Computed values

Compound & Symmetry & Case & Theory & Result \\
\hline
ISe8V2 & No. 97 & -0.75% uniaxial strain along [110] & PBE & average transverse strain 0.196 % \\
NiRuSiSn & No. 31 & +0.8% biaxial strain in the (100) plane & PBE & largest Ru–ligand distance in the first coordination shell 2.408 angstrom; ε⊥ (normal to the (100) plane) -1.046 % \\